Calculated properties

- BaCu2Te2 (Pnma), (010) surface, 6.6 Å film: r2SCAN surface energy 0.47 J m⁻²
- (110) Au4Al3 surface (I4/mmm), 12.2 Å thick film: HSE06 (remark: doubtful: it includes the strain energy of another functional's geometry) surface energy 0.71 J m⁻²
- Li5NBr2 (Immm), (010) surface, 14.9 Å film: r2SCAN (remark: doubtful: it includes the strain energy of another functional's geometry) surface energy 0.42 J m⁻²
- (100) Ca2CrN3 surface (P-1), 4.7 Å thick film: PET-OMat-S (machine-learned potential) surface energy 0.86 J m⁻²
- (100) YbNi2Ge2 surface (I4/mmm), 8.0 Å thick film: rev-vdW-DF2 (remark: doubtful: it includes the strain energy of another functional's geometry) surface energy 1.39 J m⁻²
- (010) Mg2ZnTe3 surface (Cc), 20.1 Å thick film: rev-vdW-DF2 (remark: doubtful: it includes the strain energy of another functional's geometry) surface energy 0.41 J m⁻²
- (100) Fe4Co4Ni5 surface (I4/m), 8.9 Å thick film: r2SCAN surface energy 2.61 J m⁻²
- (001) Y2Al3Si2 surface (C2/m), 19.3 Å thick film: PBEsol surface energy 1.39 J m⁻²
- (010) ZrTi2Nb6 surface (C2/m), 6.9 Å thick film: PET-MAD-S 1.6 (machine-learned potential) surface energy 2.03 J m⁻²
- (001) YCu3P2 surface (C2/m), 19.0 Å thick film: PBEsol surface energy 1.10 J m⁻²
- (11-20) SrGa2Si2 surface (P-3m1), 4.2 Å thick film: r2SCAN surface energy 0.74 J m⁻²
- MgLa2Y (I-4m2), (100) surface, 9.9 Å film: SevenNet-l3i5 (machine-learned potential) surface energy 0.42 J m⁻²
- (11-20) Ru2CoAl3 surface (P-3m1), 10.4 Å thick film: SOGGA (remark: doubtful: it includes the strain energy of another functional's geometry) surface energy 2.71 J m⁻²
- Nb4AlC2As (P-6m2), (11-20) surface, 8.0 Å film: r2SCAN surface energy 2.45 J m⁻²
- (100) BaScSi surface (P4/nmm), 9.5 Å thick film: PBEsol surface energy 0.92 J m⁻²
- Mg2LaPd2 (I4/mmm), (100) surface, 6.2 Å film: HSE06 (remark: doubtful: it includes the strain energy of another functional's geometry) surface energy 0.97 J m⁻²